First-principles data

Ag$_{2}$CuAsS$_{4}$ in Pc was studied in HSE06, where its calculated E$_{g}$ (direct) equals 1.53 eV, its calculated E$_{g}$^SOC equals 1.52 eV, its mass density equals 4.68 g/cm3 and its formation energy with respect to competing phases equals 4 meV/atom.